Simulation summary

At the r2SCAN+rVV10 level, the reaction Si-H + NH3 → Si-NH2 + H2 of one molecule with one Si-H bond in Si₃₆N₂₂C₂₈H₅₄ model of a-SiCN:H at 39 at% H (at one 1.49 Å bond picked for a low transition state, with the attacked Si bonded to 1 H, 1 N and 2 C, and the leaving H to 1 Si, with the molecule beside it, before it reacts) (remark: the glass is a bond-switching model) shows a distance from the attacked Si to the leaving H of 1.50 Å, a distance from the attacked Si to the molecule's N of 4.06 Å, a distance from the molecule's N to the transferred H of 1.02 Å and a distance from the leaving H to the transferred H of 2.29 Å.

According to r2SCAN+rVV10, the reaction Si-H + H2O → Si-OH + H2 of one molecule with one Si-H bond in a-SiC:H (42 at.% H, Si₄₀C₄₄H₆₀) (at one 1.48 Å bond picked as typical, with the attacked Si bonded to H at 1.48, C at 1.87, C at 1.89 and C at 1.90 Å, and the leaving H to 1 Si, with the molecule beside it, before it reacts) (remark: the glass is a bond-switching model) has a distance from the attacked Si to the leaving H of 1.48 Å, a distance from the attacked Si to the molecule's O of 6.35 Å, a distance from the molecule's O to the transferred H of 0.97 Å and a distance from the leaving H to the transferred H of 5.62 Å.

At the r2SCAN+rVV10 level, the reaction Si-H + HF → Si-F + H2 of one molecule with one Si-H bond in hydrogenated amorphous silicon, with 10% H (modelled as H12Si108) (at one 1.49 Å bond picked as typical, with the attacked Si bonded to 2 H and 2 Si, and the leaving H to 1 Si, with the molecule beside it, before it reacts) (remark: a learned potential made the glass) shows a distance from the attacked Si to the leaving H of 1.48 Å, a distance from the attacked Si to the molecule's F of 2.85 Å, a distance from the molecule's F to the transferred H of 0.96 Å and a distance from the leaving H to the transferred H of 2.36 Å.

According to r2SCAN+rVV10, the reaction Si-H + HBr → Si-Br + H2 of one molecule with one Si-H bond in Si₄₄N₆₂H₂₆ model of a-SiN:H with 20% hydrogen content (at one 1.48 Å bond picked as typical, with the attacked Si bonded to 1 H and 3 N, and the leaving H to 1 Si, with the molecule beside it, before it reacts) (remark: the glass is a bond-switching model) has a distance from the attacked Si to the leaving H of 1.48 Å, a distance from the attacked Si to the molecule's Br of 4.22 Å, a distance from the molecule's Br to the transferred H of 1.44 Å and a distance from the leaving H to the transferred H of 2.23 Å.

At the r2SCAN+rVV10 level, the reaction Si-H + HF → Si-F + H2 of one molecule with one Si-H bond in silicon-rich a-SiN:H ([H] = 13 at.%, cell composition Si₅₂N₅₆H₁₆) (at one 1.49 Å bond picked for a low product, with the attacked Si bonded to 1 H and 3 N, and the leaving H to 1 Si, with the molecule beside it, before it reacts) (remark: the glass is a bond-switching model) shows a distance from the attacked Si to the leaving H of 1.47 Å, a distance from the attacked Si to the molecule's F of 3.20 Å, a distance from the molecule's F to the transferred H of 1.01 Å and a distance from the leaving H to the transferred H of 2.83 Å.